Simulation summary

## single B_Si defect 4.5 Å beneath the Si-terminated CoSi2(111) surface
rev-vdW-DF2 results
remark: this method missed its lab check on pure metals; the thin clean slab is slightly more stable with its upper planes slid; a whole plane shifted sideways, so it may depend on the slab's size
substitutional impurity formation energy (μ_B set by gaseous BH3 minus 3/2 H2, μ_Si by bulk solid Si): 0.36 eV